DFT results

the reaction N(CH3)3* → CH3N(CH2)CH3* + H* on Al-terminated NiAl(100) | RPBE//rev-vdW-DF2 | E_TS − E_IS, with the adsorbed reactant as initial state: 1.29 eV | transition-state energy referenced to the vapor-phase reactant: 0.94 eV
reaction (CH3)2NNH2* → N(CH3)2* + NH2* on Ru(0001) precovered with 2.9 tmm per nm², 1.02 nm² cell, tmm: trimethylenemethane | r²SCAN+rVV10//rev-vdW-DF2 (remark: the same calculation in rev-vdW-DF2 missed its lab check on clean surfaces' barriers) | E_TS − E_IS, with the adsorbed reactant as initial state: 0.59 eV | difference in gas-referenced transition-state energy between the covered and clean surfaces (covered − clean): 1.34 eV
bond-breaking step HCOOH* → HCOO* + hydrogen adatom on rhodium (211) with a preadsorbed CH2CHCH2 density of 2.8 nm⁻², in-plane cell area 1.07 nm² | rev-vdW-DF2 (remark: this method missed its lab check on clean surfaces' barriers) | E_TS − E_IS, with the adsorbed reactant as initial state: 0.26 eV | reverse barrier referenced to the products adsorbed separately: 1.08 eV | difference in gas-referenced transition-state energy between the covered and clean surfaces (covered − clean): 0.30 eV
the reaction Hf(N(CH3)2)4(NH)* → Hf(HN(CH3)2)(N(CH3)2)3N* on Hf/N-terminated HfN(100) | RPBE//rev-vdW-DF2 | E_TS − E_IS, with the adsorbed reactant as initial state: 1.62 eV
HCOOH* → CHOH* + O* on Mo(321) already carrying 5.4 × 10¹⁴ I adatoms/cm², in-plane cell area 1.11 nm² | rev-vdW-DF2 (remark: this method missed its lab check on clean surfaces' barriers; the layer rearranges into a higher form than its reference, and a lower one may exist) | E_TS − E_IS, with the adsorbed reactant as initial state: 0.20 eV | reverse barrier referenced to the products adsorbed separately: 1.17 eV | difference in gas-referenced transition-state energy between the covered and clean surfaces (covered − clean): 1.05 eV
CH3O* → CH3* + O*, Al/Cu-terminated θ-CuAl2(101) | RPBE//rev-vdW-DF2 | E_TS − E_IS, with the adsorbed reactant as initial state: 1.40 eV
the reaction Ir(CH2CHCHCH2)(Cp)* → Ir(Cp)* + CH2CHCHCH2* on Ir(211) precovered with 7.7 CO per nm², 1.82 nm² cell | r²SCAN+rVV10//rev-vdW-DF2 (remark: the same calculation in rev-vdW-DF2 missed its lab check on clean surfaces' barriers; the saddle has no imaginary mode on a rigid slab) | E_TS − E_IS, with the adsorbed reactant as initial state: 0.26 eV | transition-state energy referenced to the vapor-phase reactant: -3.19 eV | difference in gas-referenced transition-state energy between the covered and clean surfaces (covered − clean): 1.75 eV